Computed values

| formula | space group | theory | result |
|---|---|---|---|
| orthorhombic RbMgAsO₄·6H₂O | Pmn2₁ | r2SCAN+rVV10 | effective DOS Nv (T = 300 K) 1.6e+21 cm⁻³; valence-band separation Ev1 − Ev2 0.00 eV |
| trigonal Np₂H₂I₃Cl | P3m1 | r2SCAN+rVV10 | effective DOS Nv (T = 300 K) 5.3e+20 cm⁻³; separation of the two highest valence bands in the VBM spin channel 0.00 eV; absolute energy difference between the majority- and minority-spin VBMs 1.61 eV |